Simulation summary

compound  space group  case  theory  result
Sc2GeS  R-3m  on the lattice of Sc2SiS  PBEsol  calculated electronic band gap 0.0 eV
AgYCaSrSe₄  No. 10  -0.8% biaxial strain parallel to (001)  AM05  calculated minimum direct band gap 1.300 eV
ordered BeSn₀.₅Si₀.₅As₂  No. 82  +1.6% biaxial strain parallel to (110)  r2SCAN+rVV10  V/N 21 Å³ per atom
Ag2Au2TeSe  Cmm2  -  r2SCAN+D3(BJ)  mean Au–neighbor distance (6 nearest neighbors) 2.773 Å